When the dipolar dissociation (DD) channel e⁻ + IrFCl → Cl⁻ + [IrF]⁺ + e⁻ (gas phase) is calculated with r2SCAN-D4//ωB97X-D3(BJ) (remark: not checked against measurements), the thermochemical threshold E$_{th}$(0 K) is 10.19 eV.
When the gas-phase dissociative ionization e⁻ + FeCp(NH2) → FeCp⁺ + NH2 + 2 e⁻ is calculated with B2GP-PLYP-D3(BJ)//ωB97X-D3(BJ) (remark: not checked against measurements), the thermochemical threshold E$_{th}$(0 K) is 10.26 eV.